* (100)-oriented Fe7Si4O16 surface [P21/c, #14]: DFT (r2SCAN) surface energy σ 0.75 J/m2
* Ti15ScN8 [Imm2, #44]: DFT (r2SCAN) crystal density 4.86 g/cm^3, E_compound − E_competing phases 19 meV atom⁻¹, cohesive energy 6.13 eV/atom, electronic density of states at the Fermi level N(EF) 0.46 per eV per atom
* MoZrO4 [I41/amd, #141]: vdW-DF-cx volume per atom 10.4 Å3/atom
* Ti3Ge [P42/n, #86]: DFT (r2SCAN) volume per atom 16.9 Å3/atom
* Sc5Si6 [Cmcm]: DFT (r2SCAN) net magnetization 0.00 μB per atom
* (210)-oriented ThAs2 surface [Pnma, #62]: DFT (r2SCAN) WF 3.66 eV
* Ni2SbAsO6 [P-1, #2]: r2SCAN+U+rVV10, at 300 K with vibrations vibrationally corrected r²SCAN+U equilibrium volume at 300 K 10.96 Å3/atom
* In2Na3Sb3 [Cmcm, #63]: r2SCAN+rVV10 ΔHf -0.39 eV/atom
* wurtzite-derived CdGeN2: r2SCAN, without spin-orbit coupling, over all directions me* 0.16 mₑ
* Cd3Zn8SnTe12 [P1]: DFT (r2SCAN) ε_elec from r2SCAN 8.38
* AlCuNi [P-3m1, #164]: DFT (r2SCAN) crystal density 7.04 g/cm^3, E_compound − E_competing phases 71 meV atom⁻¹, cohesive energy 4.43 eV/atom, electronic density of states at the Fermi level N(EF) 0.39 per eV per atom
* (101)-oriented kesterite SnZnCuAgS4 surface: r2SCAN+rVV10 surface energy σ 0.58 J/m2
* Zr3HfO8 [P1, #1]: hybrid DFT (HSE06) computed Eg^dir 5.74 eV
* KHC5O4S2 [P21/c, #14], neutral vacant K site: DFT (r2SCAN) change in total cell magnetization due to one vacancy 0.94 μ_B
* Cd7PtSb16 [I222, #23]: hybrid DFT (HSE06) computed Eg 0.16 eV
* BaNb2V2O11 [R-3m], (0001) surface: DFT (r2SCAN) (remark: may be polar) surface energy σ 1.70 J/m2
* Ba4Bi2O [I4mm]: DFT (r2SCAN) computed Eg 0.92 eV
* AlNb4C3 MAX phase: DFT (r2SCAN) elongation of the equilibrium morphology 1.17, flatness of the Wulff polyhedron 1, percentage area of the main crystallographic form in the equilibrium habit 45 %, area-weighted mean surface energy from the Wulff construction 2.31 J/m2, formation energy E_f of 5 nm NPs -0.409 eV/atom, sphericity of the Wulff shape 0.93
* Ga2HgS2 [R-3m, #166]: vdW-DF3-opt2 crystal density 5.55 g/cm^3, E_compound − E_competing phases 26 meV atom⁻¹
* Ta3Sm2O8S2 [Pnnm, #58]: DFT (r2SCAN) ΔHf -3.07 eV/atom
* PbNaRbO3 [C2/c, #15]: hybrid DFT (HSE06) computed Eg^dir 2.66 eV
* CoCu8Ba15O24 [P1, #1]: r2SCAN+U crystal density 6.18 g/cm^3, E_compound − E_competing phases 44 meV atom⁻¹
* (100)-oriented Au3Sm3Sb4 surface [I-43d, #220]: DFT (r2SCAN) surface energy σ 1.06 J/m2
* GaHgSbTe [Pmm2, #25]: r2SCAN+rVV10 area-weighted mean surface energy from the Wulff construction 0.39 J/m2, percentage area of the main crystallographic form in the equilibrium habit 56 %, flatness of the Wulff polyhedron 1.01, elongation of the equilibrium morphology 1.12, sphericity of the Wulff shape 0.93, formation energy E_f of 5 nm NPs -0.043 eV/atom
* NiNb3S6 [P6322]: DFT (r2SCAN) ΔHf -1.20 eV/atom
* AlCu6Li3 [P21/m, #11]: DFT (r2SCAN) net magnetization 0.00 μB per atom
* (120)-oriented alpha-PbO2-type TiO2 surface: DFT (r2SCAN) surface energy σ 1.17 J/m2 [measured: TiO2 (rutile, P42/mnm): mean surface energy 2.2 J/m² (surface enthalpy)]
* CuMg24Ni7O32 [P4/mmm]: r2SCAN+U highest magnetic moment on any atom 1.64 μ_B, saturation magnetisation μ_0M_s 0.02 T, energetic preference for ferromagnetism over the lowest-lying alternative ordering -140 meV per magnetic atom
* SnCu2Te3 [Imm2, #44]: r2SCAN+rVV10 ΔHf -0.15 eV/atom [measured: SnCu2Te3 (phase not stated): formation enthalpy -118.7 kJ/mol (298 K, EMF)]
* AlGa2AsTe2Se [Cm, #8]: r2SCAN+rVV10 ΔHf -0.53 eV/atom
* GaCo2Fe2 [R-3m, #166]: DFT (r2SCAN) shear modulus μ 93 GPa, modulus of elasticity 237 GPa
* Mn5As4 [Cmc21, #36]: DFT (r2SCAN) bulk elastic modulus 70 GPa